Calculated properties

atomic F adsorbed on Ir(111) precovered with 23.3 B per nm², 1.03 nm² cell
functional: RPBE//rev-vdW-DF2
remark: the same calculation in rev-vdW-DF2 missed its lab check on clean surfaces; the search may have missed a lower arrangement of the layer
surface binding energy of the adsorbate, E$_{b}$ (negative if bound): -5.10 eV
change in E$_{ads}$ with respect to the pristine surface (positive = less strongly bound): -1.92 eV